{"formula": "AuSb2S2", "case": "2D sheet", "xc": "LDA", "workfunction [eV]": 4.7}
{"formula": "Hf2PdGe2", "sg": "P4/mbm", "case": "(100) surface, 6.5 Å film", "xc": "r2SCAN", "workfunction [eV]": 3.7}
{"formula": "tetragonal YAlSi", "sg": "I41md", "case": "(1 1 0)-oriented surface, 7.2 Å film", "xc": "r2SCAN", "workfunction [eV]": 3.9}
{"formula": "trigonal CoCu3Al6", "sg": "P3m1", "case": "(11-20)-oriented surface, 6.1 Å film", "xc": "HISS", "workfunction [eV]": 4.6}
{"formula": "tetragonal BaAuAgGe2", "sg": "I-4m2", "case": "(1 0 0)-oriented surface, 9.1 Å film", "xc": "TASK", "workfunction [eV]": 3.1}
{"formula": "monoclinic Ba4Sr3Ca2", "sg": "C2/m", "case": "(0 1 0)-oriented surface, 13.3 Å film", "xc": "HSE06", "workfunction [eV]": 2.5}
{"formula": "tetragonal AgAl", "sg": "P4/nmm", "case": "(1 0 0)-oriented surface, 4.3 Å film", "xc": "r2SCAN", "workfunction [eV]": 4.3}
{"formula": "tetragonal Cu8Se", "sg": "I4/mmm", "case": "(1 0 0)-oriented surface, 3.9 Å film", "xc": "r2SCAN", "remark": "doubtful: the cells may differ in a second way, such as a distortion that only some of them made, so their differences needn't come from the stated change", "workfunction [eV]": 4.1}
{"formula": "Ti3Cu2Al4", "sg": "C2/m", "case": "(110) surface, 11.2 Å film", "xc": "LDA", "workfunction [eV]": 3.9}
{"formula": "YHfNi", "sg": "P4/nmm", "case": "(101) surface, 14.6 Å film", "xc": "HSE06", "workfunction [eV]": 2.8}
{"formula": "TaRuRhGe", "case": "thin film exposing the (100) face, about 8 Å thick", "xc": "SCAN+rVV10", "workfunction [eV]": 4.7}
{"formula": "TiNi5Cu2", "sg": "I4/mmm", "case": "(100) surface, 3.6 Å film", "xc": "r2SCAN+rVV10", "workfunction [eV]": 4.8}
{"formula": "CoPd4Al5", "sg": "P4/mmm", "case": "(101) surface, 8.7 Å film", "xc": "PBEsol", "workfunction [eV]": 4.2}
{"formula": "orthorhombic Y2RhNiAl", "sg": "Imm2", "case": "(1 0 0)-oriented surface, 6.2 Å film", "xc": "PBEsol", "workfunction [eV]": 3.5}
{"formula": "monoclinic HfZrS2Te2", "sg": "P2/m", "case": "2D sheet, 1 layer", "xc": "rev-vdW-DF2", "workfunction [eV]": 5.2}
{"formula": "SrGa2Al", "sg": "Pnma", "case": "(001) surface, 5.7 Å film", "xc": "HSE06", "remark": "doubtful", "workfunction [eV]": 3.4}
{"formula": "LaAuCu2", "case": "(11-20) film, about 9 Å thick (on the ordered crystal's own axes), with Zn for the outermost Au", "xc": "r2SCAN", "workfunction [eV]": 3.7}
{"formula": "orthorhombic MnFe3Co", "sg": "Imm2", "case": "(1 1 0)-oriented surface, 4.0 Å film", "xc": "r2SCAN", "remark": "doubtful", "workfunction [eV]": 4.9}
{"formula": "RbCuF3", "case": "(100) film, about 12 Å thick, with H for the outermost F", "xc": "LDA", "remark": "doubtful", "workfunction [eV]": 4.7}
{"formula": "Ta2Fe3Co", "sg": "P63/mmc", "case": "(10-10) surface, 12.2 Å film", "xc": "r2SCAN", "workfunction [eV]": 4.4}
{"formula": "C14 TiZn2", "sg": "P63/mmc", "case": "(10-10)-oriented surface, 8.6 Å film", "xc": "HSE06", "workfunction [eV]": 4.1}
{"formula": "Y3Sb2S", "sg": "P-3m1", "case": "(10-10) surface, 14.4 Å film", "xc": "HSE03", "workfunction [eV]": 3.4}
{"formula": "tetragonal TiRu4Ge3", "sg": "I4/mmm", "case": "(1 0 0)-oriented surface, 6.4 Å film", "xc": "PBEsol", "workfunction [eV]": 4.8}
{"formula": "hexagonal Sc3Ru3Ge2Si", "sg": "P-62m", "case": "(10-10)-oriented surface, 6.0 Å film", "xc": "r2SCAN", "workfunction [eV]": 3.9}